Computed values

## Ca$_{4}$GeSe$_{5}$ (I4), (100) slab, terminated by a half-occupied layer of GeSe, with CaSe beneath
r2SCAN+rVV10 results
offset of occupied surface levels above the VB edge: 0.12 eV
half the trace of the surface stress tensor (tensile positive): 0.4 N/m

## ReI$_{3}$ (P2$_{1}$/m), Te on the I site, defect at 4f (0.15, 0.59, 0.98), referenced to the host's decomposition phases
r2SCAN+rVV10 with HSE06 band edges results
formation energy in the +1 charge state with the Fermi level at the valence band maximum: 1.11 eV
formation energy in the 0 charge state with the Fermi level at the valence band maximum: 1.22 eV
formation energy in the -1 charge state with the Fermi level at the valence band maximum: 2.23 eV

## Mg2Si (Fm-3m), interstitial H
r2SCAN with HSE06 band edges results
remark: further charges may be stable
transition level ε(+/-) measured from the VBM: 0.52 eV
transition level ε(+/-) measured down from the CBM: 0.05 eV

## Ga$_{2}$Ge$_{2}$O$_{7}$ (C2/m), (010) slab, Ga-terminated, with 2 O beneath
DFT-r2SCAN results
offset of occupied surface levels above the VB edge: 0.39 eV
half the trace of the surface stress tensor (tensile positive): 0.6 N/m

## BaMgF4 (Cmc21), (110) surface, ending in F over Mg
DFT-r2SCAN results
shift of the outer F atoms toward the vacuum, relative to the slab midplane: 0.30 Å

## Ag0.492Pt0.508 (Fm-3m), random alloy
DFT-r2SCAN results
mixing energy: -4.0 meV atom⁻¹
solid-solution interaction parameter W: -0.016 eV per shared site
density: 15.7 g/cc
unit-cell volume increase over the Vegard value: -1.0 %

## Pt$_{3}$MnO$_{8}$ (R$\bar{3}$m)
r2SCAN+rVV10 results
single-layer ionization energy (IE): 7.49 eV
χ (monolayer): 5.75 eV
single-layer thickness (outermost atoms, center to center): 1.95 Å
layer strain upon isolation from the bulk: -0.3 %
interlayer distance in the bulk crystal: 4.26 Å
shortest distance between atoms in adjacent layers: 2.91 Å

## petedunnite (ZnCaSi$_{2}$O$_{6}$) (C2/c), Si-site vacancy
r2SCAN with HSE06 band edges results
transition level ε(3-/4-) measured from the VBM: 5.14 eV
transition level ε(3-/4-) measured down from the CBM: 1.03 eV

## 2H-WS2 (P63/mmc), Cl on S's site next to Re on W's site
DFT-HSE06 results
magnetic moment (q = +1): 1 μ_B
magnetic moment (q = 0): 0 μ_B

## Ga$_{2}$Te$_{5}$ (I4/m), (110) slab, terminated by a half-occupied layer of Te, with Te and Te beneath, from the bulk band edges
DFT-HSE06 results
CBM depth below vacuum: 3.87 eV

## Bi2WO4(TeO3)2 (C2/c), W vacancy
r2SCAN+rVV10 with HSE06 band edges results
N$_{unpaired}$ (q = +3): 1
N$_{unpaired}$ (q = +2): 0.00
N$_{unpaired}$ (q = +1): 1
N$_{unpaired}$ (q = -2): 0.00
N$_{unpaired}$ (q = -6): 0.00

## RbAgSe4 (P212121), interstitial H, in the growth that favours it most
r2SCAN+rVV10 with HSE06 band edges results
formation energy (E$_{F}$ = E$_{g}$/2): 1.21 eV

## Rh$_{2}$YbSi$_{2}$ (I4/mmm), (103) slab, Rh-terminated, with Si beneath
DFT-r2SCAN results
surface energy per unit area: 1.63 J m⁻²

## cubic Laves phase Co$_{2}$Y (Fd$\bar{3}$m), (100) slab, terminated by a half-occupied layer of Co, with Y beneath
DFT-r2SCAN results
vacuum work function: 3.17 eV

## beta-AlLi (Fd$\bar{3}$m), (110) slab, AlLi-terminated, with AlLi beneath
DFT-r2SCAN results
half the trace of the surface stress tensor (tensile positive): 1.0 N/m

## Ca6Ni2Ag (Immm), neutral Ca vacancy, site 8l at 0 0.3 0.22, Ca-rich
DFT-r2SCAN results
E$_{form}$: 1.17 eV

## 4H-SiC, B-Si pair ($\mathrm{B_{C}}$–$\mathrm{Si_{C}}$)
DFT-HSE06 results
complex binding energy (> 0 is attractive) for E$_{F}$ at the VBM: 1.42 eV
complex binding energy (> 0 is attractive) for E$_{F}$ at midgap: 0.04 eV
complex binding energy (> 0 is attractive) for E$_{F}$ at the CBM: 0.04 eV
complex binding energy (> 0 is attractive) for neutral defects: 0.80 eV

## Tl$_{2}$SiS$_{3}$ (P$\bar{1}$), Tl antisite on the S site, on the 2i (0.13, 0.51, 0.23) site
DFT-HSE06 results
remark: further charges may be stable
transition level ε(-/2-) measured from the VBM: 2.63 eV
transition level ε(-/2-) measured down from the CBM: 0.01 eV

## BaPF$_{7}$ (P$\bar{1}$), Li at an interstitial site, optimal growth conditions for forming the defect
r2SCAN with HSE06 band edges results
remark: further charges may be stable
formation energy in the +1 charge state with the Fermi level at the valence band maximum: -3.76 eV

## CdAg$_{2}$SiSe$_{2}$S$_{2}$ (C2), In on the Cd site
r2SCAN with HSE06 band edges results
N$_{unpaired}$ (q = +1): 0.00
N$_{unpaired}$ (q = 0): 1
N$_{unpaired}$ (q = -1): 0.00

## monoclinic Ga$_{2}$O$_{3}$, Li-S pair ($\mathrm{Li_{Ga}}$–$\mathrm{S_{O}}$)
PBE0 results
remark: Li_Ga–S_O(+6) may not be converged; Li_Ga–S_O(+4) has rearranged away from the named sites
transition level ε(6+/4+) measured from the VBM: 0.86 eV

## Zn$_{2}$YbAs$_{2}$ (P$\bar{3}$m1), (10$\bar{1}$0) slab, terminated by a half-occupied layer of ZnAs, with ZnAs beneath
DFT-r2SCAN results
vacuum work function: 5.09 eV

## SnPdLa (P$\bar{6}$2m), (10$\bar{1}$0) slab, terminated by a half-occupied layer of SnPdLa, with Sn beneath
DFT-r2SCAN results
surface energy per unit area: 1.09 J m⁻²

## GaIrY (Pnma), (101) slab, YIr-terminated, with Y beneath
DFT-r2SCAN results
half the trace of the surface stress tensor (tensile positive): 1.7 N/m